[r²SCAN+rVV10] ZnNi3 (space group I4/mmm): D(E) averaged from about 0.4 eV below to about 0.4 eV above E_F = 0.778 states/eV per atom, spin polarization ratio near the Fermi energy = -50.46 %, largest on-site spin moment = 0.516 μ_B
[PBEsol] SnGa2Sc5 (space group Fmmm), V_Sn×, 32-atom cell: D(E) averaged from about 0.4 eV below to about 0.4 eV above E_F = 1.183 states/eV per atom
[rev-vdW-DF2] CuPd2As (space group Fm-3m): D(E) averaged from about 0.4 eV below to about 0.4 eV above E_F = 0.429 states/eV per atom
[r²SCAN] AlRu4Ti3 (space group Pmmm), Ru_Al×, 32-atom cell (remark: doubtful: the average over energy may be far from the value at the Fermi level itself, and can even change the other way): D(E) averaged from about 0.4 eV below to about 0.4 eV above E_F = 0.361 states/eV per atom
[optPBE-vdW] HgIn9Ti4 (space group Pm), middle pair (remark: doubtful: the average over energy may be far from the value at the Fermi level itself, and can even change the other way): D(E) averaged from about 0.4 eV below to about 0.4 eV above E_F = 0.736 states/eV per atom
[HSE06] Nb3Ti4N7 (space group C2/m), V_N× (site 1 of 4), 42-atom cell: D(E) averaged from about 0.4 eV below to about 0.4 eV above E_F = 0.320 states/eV per atom
[r²SCAN] Fe2Cr3MgO8 (space group R3m), V_Fe× (4-fold site), 28-atom cell: D(E) averaged from about 0.4 eV below to about 0.4 eV above E_F = 0.241 states/eV per atom, spin polarization ratio near the Fermi energy = 88.06 %, net spin magnetization integrated over the cell = 22 μ_B, largest on-site spin moment = 3.988 μ_B
[HSE06] Al4Pt3IrY2 (space group P-4m2), V_Al× (site 2 of 3), 40-atom cell: D(E) averaged from about 0.4 eV below to about 0.4 eV above E_F = 0.434 states/eV per atom